Calculated properties

Crystal & Case & Functional & Remark & q$_{Bader}$(attacked Se) [e] & Bader effective charge of the departing Se atom [e] & Bader charge of the chlorine from the molecule [e] & net Bader charge on the transferring H [e] \\
\hline
non-crystalline GeSe$_{2}$ & reaction Se-Se + HCl → Se-Cl + H-Se of one molecule with one Se-Se bond, at one 2.4 Å bond picked for a low transition state, with the attacked Se bonded to 1 Ge and 1 Se, and the leaving Se to 1 Ge and 1 Se at an angle of 94° to the bond, at the transition state & r2SCAN+rVV10 & a learned potential made the glass; the highest of 2 saddles & -0.05 & -0.15 & -0.56 & -0.03 \\